{"compound": "NiMnO₂F₂", "space_group": "P2/c", "method": "r2SCAN+U", "net magnetization [Bohr magnetons per atom]": 0.00}
{"compound": "Na₂BeSiO₄", "space_group": "P2₁/c", "method": "r2SCAN", "net magnetization [Bohr magnetons per atom]": 0.00}
{"compound": "PuPd₈", "space_group": "I4/mmm", "method": "r2SCAN", "remark": "the magnetic order is undecided", "net magnetization [Bohr magnetons per atom]": 0.00}
{"compound": "PrRu2Al10", "space_group": "Cmcm", "method": "r2SCAN", "remark": "4f moments left out", "net magnetization [Bohr magnetons per atom]": 0.00}
{"compound": "Zn₄TeSe₃", "space_group": "P4̄3m", "method": "r2SCAN", "net magnetization [Bohr magnetons per atom]": 0.00}
{"compound": "Ti₃CrAl₂", "space_group": "Cmmm", "method": "r2SCAN", "net magnetization [Bohr magnetons per atom]": 0.00}
{"compound": "Ba2V3O9", "space_group": "P21", "method": "r2SCAN", "net magnetization [Bohr magnetons per atom]": 0.00}
{"compound": "Ru₃PdGa₄", "space_group": "Pmmm", "method": "r2SCAN+rVV10", "net magnetization [Bohr magnetons per atom]": 0.00}